With r2SCAN with HSE06 band edges, we obtain for C replacing O in Li2GeO3 (space group Cmc21) (site 4a at 0 0.37 0.86, in the growth that favours it most) (remark: further charges may be stable) a defect formation energy at mid-gap of 4.58 eV.
Calculations on Sm replacing In in In2TeSe4 (space group I4/m) (in the growth that favours it most) with r2SCAN+rVV10 with HSE06 band edges (remark: further charges may be stable) yield a defect formation energy at mid-gap of 1.17 eV.